Crystal	Space group	Theory	Result	experiment
MoBr<sub>2</sub>F<sub>2</sub>	Cmce	r2SCAN+rVV10	spin polarisation of a current along its best direction 0.0 %; largest altermagnetic splitting 0.00 eV; mean altermagnetic splitting 0.000 eV; lead of the best altermagnetic order over the best other 0.0 meV per magnetic atom	-
NaSbTeSe	Cc	HSE06+D3	net magnetic moment 0.00 μB/atom	-
TaF<sub>5</sub>	I4/m	r2SCAN+rVV10	formation energy -3.42 eV/atom	TaF5 (C2/m): formation enthalpy -1902 kJ/mol (298 K)
FrIF	I4/mmm	r2SCAN+rVV10	calculated band gap 2.07 eV	-